## PdAgAu$_{2}$ [Fm-3m]
r2SCAN results
DOS(E$_{F}$): 0.27 per eV per atom